- theta-CuGa2, nickel incorporated on the copper sublattice (Ni_Cu), on 1 of 8 sublattice sites: OFR2 density of states within about 0.4 eV of the Fermi level 0.272 states/eV per atom
- NpBr3 in P63/m, (0001) surface, 4.4 Å film: PBEsol+SOC ionization potential 4.60 eV
- TiNi4Al5 in P4/mmm, tetragonal, (101) facet, t_film = 11.2 Å: HSE06 density of states within about 0.2 eV of the Fermi level 0.408 states/eV per atom
- W2MoAl in Ama2, orthorhombic, vanadium incorporated on the molybdenum sublattice, on 1 of 8 sublattice sites: r2SCAN substitution energy -0.19 eV
- A15 Nb3Sn, titanium incorporated on the niobium sublattice (Ti_Nb), on 1 of 24 sublattice sites: N12 (remark: doubtful: the cells may differ in a second way, such as a distortion that only some of them made, so their differences needn't come from the stated change) density of states within about 0.4 eV of the Fermi level 1.183 states/eV per atom
- Ti12Al2SnPb in P3m1, trigonal: vdW-DF3-opt1 (remark: doubtful: it includes the strain energy of another functional's geometry) energy of mixing from Ti6AlSn and Ti6AlPb in the P-3m1 structure 0.683 meV/atom
- U2Co2Al in P4/mbm, (100) surface, 7.0 Å film: LDA (remark: doubtful: it includes the strain energy of another functional's geometry) surface energy 2.50 J/m2
- Sc2ZrNiCu2Al3 in Amm2, orthorhombic, neutral carbon interstitial (C_i), 36-site supercell, all Δμ = 0 relative to the elemental phases: MACE-MPA-0 (machine-learned potential) formation energy 0.49 eV
- WC-type TaN, molybdenum incorporated on the tantalum sublattice (Mo_Ta), on 1 of 18 sublattice sites: optB88-vdW density of states within about 0.4 eV of the Fermi level 0.088 states/eV per atom
- Ga3NAsSb in Imm2, orthorhombic, (100) facet, t_film = 11.2 Å: PBEsol work function 4.50 eV
- MgNi4As2 in P42/mnm, tetragonal: r²SCAN+rVV10 volume 13.2 Å³/atom
- Rb2NiS2 in Immm, orthorhombic, (100) facet, t_film = 10.3 Å: r2SCAN surface energy 0.75 J/m2
- AuAg2Sn4 in C2/m, monoclinic, (001) facet, t_film = 16.6 Å: PBEsol work function 4.22 eV
- BaZnO2 in Cmcm, orthorhombic, neutral lithium interstitial (Li_i), 32-atom host supercell: HSE06 calculated widest gap near the Fermi level 3.785 eV, calculated gap between filled and empty levels 0.000 eV
- WC-type HfS, (11-20) facet, t_film = 11.7 Å: r2SCAN mean distance to the nearest neighbour 2.572 Å, distance between the film's outermost nuclei 10.43 Å, shortest distance between two atoms 2.528 Å
- WRhNi2 in P4/mmm, tetragonal: HISS calculated band gap 0.00 eV
- La2Pt3AuAl4 in P-4m2, neutral Pt vacancy (5-fold site), 40-atom cell: PBEsol density of states within about 0.4 eV of the Fermi level 0.694 states/eV per atom
- K2Al2SeS3 in P1: PBEsol formation energy -1.24 eV/atom
- Sc4CoSb in C2/c, monoclinic, (001) facet, t_film = 12.6 Å: PBEsol work function 3.22 eV
- TiS in P-6m2, hexagonal, oxygen incorporated on the sulfur sublattice (O_S), on 1 of 18 sublattice sites: HSE06 density of states within about 0.4 eV of the Fermi level 0.131 states/eV per atom
- Ca3SnSe4, (110) surface slab, ≈12-Å-thick layer, film plane {100} in the underlying cubic frame, outermost Ca exchanged for Cd: optPBE-vdW density of states within about 0.2 eV of the Fermi level 0.097 states/eV per atom
- BaFeNiP2 in C2, monoclinic, neutral vacancy on the barium sublattice (V_Ba), 30-atom host supercell: GAM density of states within about 0.4 eV of the Fermi level 0.562 states/eV per atom, net spin moment of the cell 0.000 μB, largest spin moment on one atom 2.283 μB
- M-type YTaO4, (110) facet, t_film = 14.2 Å: HSE06 mean distance to the nearest neighbour 1.952 Å, distance between the film's outermost nuclei 13.36 Å, shortest distance between two atoms 1.838 Å
- MnFe3Co4Ni8 in Pmm2, orthorhombic, aluminum incorporated on the nickel sublattice (Al_Ni) (site 6 of 8), Al doping level: 12.5%: PBEsol density of states within about 0.4 eV of the Fermi level 0.955 states/eV per atom, spin polarisation near the Fermi level -26.73 %, net spin moment of the cell 20.54 μB, largest spin moment on one atom 3.112 μB